Crystal & Space group & Method & Energy of formation [eV per atom] \\
\hline
PbB2SnO6 & #148 & r2SCAN+rVV10 & -2.20 \\
GaIn2PAs2 & #156 & PET-OMat-S (machine-learned potential) & -0.25 \\